Calculated properties

Calculations on a Zr atom (in Cl3Zr; bonded to 3 Cl, and to 3 Ge of the surface) of the adsorbed product of the step ZrCl4 → ZrCl3* + Cl* on bare Ge(100), with buckled dimers (p(2×2)) (coverage 0.78 per nm²) with PBEsol ΔSCF on r²SCAN+rVV10 geometries (remark: its lab check passed, but had no case like this; its calibration, in a metal, may not carry over; the product may have lower forms; less sure, as electrons probably drifted into a level that the hole pulls down; less sure for a transition metal in a compound) yield a core-level Zr 3d5/2 binding energy (from the vacuum level of the adsorbate-free surface, calibrated to one measured line) of 185.25 eV.